Calculated properties

SnRbCsBrCl5 (space group Imm2)
functional: TPSS
remark: doubtful: it includes the strain energy of another functional's geometry
mixing enthalpy with respect to F-43m CsRbSnBr6 and F-43m CsRbSnCl6: 1.817 meV per atom